Simulation summary

At the transition-state theory on ωB97M-V//r2SCAN+rVV10 level, the reaction N-H* + HfCp2Me2 → N-Hf(C5H5)2Me* + CH4 (HfCp2Me2 = bis(cyclopentadienyl)dimethylhafnium) at a full inhibitor layer of acetylacetone (enol) (bound by Hacac + NH2* → C5H7O2* + NH3; 3.4 per nm²), less one molecule per cell, on NH2/NH-terminated amorphous Si3N4 (4.3 NH2/nm², 4.3 NH/nm²) (1.16 nm² cell, gas at 10 Pa) (remark: not checked against measurements; its edge-sharing tetrahedra may be unusually reactive; one patch of a glass that a learned potential made; the slab has a lower form; with estimated vibrations) shows an activation energy of the reaction from the adsorbed state, from the local Arrhenius slope at 250 °C of 2.64 eV, a log10 k_fwd (k_fwd in s⁻¹, adsorbed reactant) at 250 °C of -14.5, a log10 of the reverse rate constant in s⁻¹ at 250 °C of -5.0 and a log10 of the reaction probability at 250 °C of -24.3. According to transition-state theory on rev-vdW-DF2//r2SCAN+rVV10, the reaction [C4H11O3Si]* + Mo(CO)6 → [C4H11O3Si]Mo(CO)5* + CO at a full inhibitor layer of butyltrihydroxysilane (bound by Si(nBu)(OH)3 → SiC4H11O3* + ½ H2; 5.4 per nm²) on bare W(110) surface (1.48 nm² cell, gas at 10 Pa) (remark: not checked against measurements; from a constrained structure, not a true saddle; with estimated vibrations) has an activation energy of the reaction from the adsorbed state, from the local Arrhenius slope at 250 °C of 4.51 eV, a log10 k_fwd (k_fwd in s⁻¹, adsorbed reactant) at 250 °C of -33.5 and a log10 of the reaction probability at 250 °C of -47.6. According to transition-state theory on rev-vdW-DF2//r2SCAN+rVV10, the reaction ethanedithiol → C2H5S2* + H* (by S-H scission, opening one of the surface's Si-O bonds; ethanedithiol = 1,2-ethanedithiol) on amorphous SiO2 with 4.1 OH per nm² (1.45 nm² cell, gas at 10 Pa) (remark: this method missed its lab check on sticking probabilities; one patch of a glass that a learned potential made; the slab has a lower form) has an activation energy of the reaction from the adsorbed state, from the local Arrhenius slope at 250 °C of 1.40 eV, a log10 k_fwd (k_fwd in s⁻¹, adsorbed reactant) at 250 °C of -1.9, a log10 of the reverse rate constant in s⁻¹ at 250 °C of 5.0 and a log10(forward TOF / s⁻¹) at 250 °C, without the back reaction of -6.5. At the transition-state theory on r2SCAN+rVV10 level, the reaction Ru(dmpd)2 → C14H21Ru* + H* (by C-H scission; Ru(dmpd)2 = bis(2,4-dimethylpentadienyl)ruthenium) at a full inhibitor layer of aniline (bound by aniline → C6H6N* + ½ H2; 1.9 per nm²), less one molecule per cell, on bare Ru(0001) surface (1.57 nm² cell, gas at 10 Pa) (remark: not checked against measurements; with estimated vibrations) shows an activation energy of the reaction from the adsorbed state, from the local Arrhenius slope at 250 °C of 0.03 eV, a log10(ν / s⁻¹) of the reaction out of the adsorbed state at 250 °C of 13.1, a log10 k_fwd (k_fwd in s⁻¹, adsorbed reactant) at 250 °C of 12.8, a log10 of the reverse rate constant in s⁻¹ at 250 °C of 6.5 and a log10 of the reaction probability at 250 °C of 0.0.